First-principles data

Compound  Space group  Case  Functional  Result
LiYOSe  R3m  -  r2SCAN+D3(BJ)  ΔE_f -2.47 eV atom⁻¹
Sr₂Y  R3̄m  on the lattice of Sr2Ca  r²SCAN  D(E) averaged from about 0.2 eV below to about 0.2 eV above E_F 2.308 states/eV per atom; average band velocity magnitude at E_F 1.739 10⁵ m/s; direction-averaged Drude plasma frequency 2.421 eV; basal-plane Drude plasma energy ħω_p 2.165 eV; Drude plasma energy ħω_p along the c axis 2.864 eV; directionally averaged resistivity–mean free path product 19.35 10⁻¹⁶ Ω m²